First-principles data

We ran PET-OMAD-S (machine-learned potential) on the MnBe2 (10-10) surface (P63/mmc) (film thickness 3.6 Å) and found that its surface energy is 3.25 J/m2.
When double perovskite ReBa2LiO6 is calculated with DFT-PBEsol, the volume is 13.3 Å³/atom.
We ran HSE06@PBE on BaCa2F6 (Immm) and found that its computed smallest direct gap is 8.839 eV.
We ran PBE0@PBE on the GaB2As3 (100) surface (Imm2) (film thickness 7.2 Å) and found that its computed smallest direct gap is 1.882 eV.
We ran PBE+D4 on a 2D sheet of Bi2Te2Se (R-3m) (number of layers: 3) and found that its electron affinity is 4.63 eV.
When the (11-20) surface of CoCuSn2 (P-3m1) (6.0 Å film) is calculated with DFT-r2SCAN, the density of states within about 0.2 eV of the Fermi level is 0.635 states/eV per atom.
When the O_N defect (next to 1 Ga) in GaAlSr6N6 (P-6) (1/12 substitution) is calculated with r2SCAN+D3(BJ)-ATM, the computed widest gap near the Fermi level is 0.673 eV and the computed gap between filled and empty levels is 0.000 eV.
When the Si_As defect (site 2 of 3) in W2As3 (C2/m) (5.56% Si substitution) is calculated with DFT-PBE, the density of states within about 0.4 eV of the Fermi level is 0.408 states/eV per atom.
When the gamma-Ni (110) surface (film thickness 8.6 Å) is calculated with DFT-PBEsol, the magnetic moment is 0.68 μB/atom.
When the (010) surface of Nb2AsP (Imm2) (5.1 Å film) is calculated with DFT-PBEsol, the surface energy is 2.78 J/m2.
We ran DFT-r2SCAN on the Sc_Ti defect in TaTiSi4 (C2) (1/5 substitution) and found that its substitution energy is -0.04 eV.
When SnCa5SrGeO2 (Amm2) is calculated with DFT-PBEsol, the highest zone-centre vibration of the computed cell is 369.7 cm⁻¹ and the energy of mixing from Sr6SnGeO2 and Ca6SnGeO2 in the P4/mmm structure is 9.034 meV/atom.
We ran SCAN on a 2D sheet of NbSSe (P63mc) (number of layers: 3) (remark: doubtful) and found that its work function is 6.01 eV.
When the Sc_Hf defect in HfSiO4 (I41/amd) (1/6 substitution) is calculated with DFT-PBE, the lattice constant a is 6.627 Å, the lattice constant c is 6.018 Å, the mean distance from the doped site to its 8 nearest neighbours is 2.238 Å and the change in volume per atom is 0.397 %.
When the Va_Hf⁰ defect (site 1 of 2) in ZrHf3O8 (Pmm2) (24-atom simulation cell) is calculated with DFT-PBEsol, the net spin moment of the cell is 4 μB and the largest spin moment on one atom is 0.687 μB.
When MoNbB4 (P6/mmm) is calculated with DFT-PBEsol, the bulk modulus is 312 GPa.